Computed values

antipolar orthorhombic (Pbca) Hf0.5Zr0.5O2 with Ti on 6.25% of the cation sites, clamped to the polar phase's (001) plane at -1% biaxial strain, in its own lowest orientation, one quasi-random Hf15Zr15Ti2O64 cell; LDA (remark: not checked against measurements); relative energy (polar Pca2_1 film = 0): -19.3 meV per formula unit
reactant complex of the gas-phase ligand exchange Ti(CH3)2Cp2 + AlH3 → TiH(CH3)Cp2 + AlH2(CH3), S = 0; PBE0-D3(BJ)//ωB97X-D3(BJ) (remark: not checked against measurements); enthalpy relative to the separated reactants at 298 K: -57.0 kJ mol⁻¹